crystal, space group, system, method, harmonic average of the effective mass of holes over crystal directions [m₀], strain energy [meV atom⁻¹], uniaxial stress σ (positive in tension) [GPa]
ordered Mg0.5Zn0.5Se, P3m1, +1.5% uniaxial strain along [0001], DFT-r2SCAN, 0.455, 1.368, 1.246